compound; symmetry; functional; remark; result
ordered Cd₀.₇₅Zn₀.₂₅O; Pmn2₁, #31; HSE06 + SOC; -; undoped electrical conductivity over relaxation time at 900 K 0.0028 ×10¹⁸ per Ω m s
Cu₂Mg₂Sb₄Sr₃; P-3m1, #164; r2SCAN + SOC; The undoped crystal's own electrons and holes change the coefficient by 10 μV/K or more up to 10¹⁸ per cm³ at 600 K and up to 10¹⁹ at 900 K, and the second set's often at heavier doping and lower temperature too. Those values hang on the gap, and on giving electrons and holes the same relaxation time. r2SCAN usually makes a gap too narrow. HSE06 gives these bands a gap of 0.60 eV; "undoped electrical conductivity over relaxation time at 300 K 0.0031 ×10¹⁸ per Ω m s; undoped electrical conductivity over relaxation time at 600 K 0.22 ×10¹⁸ per Ω m s; undoped electrical conductivity over relaxation time at 900 K 1.1 ×10¹⁸ per Ω m s"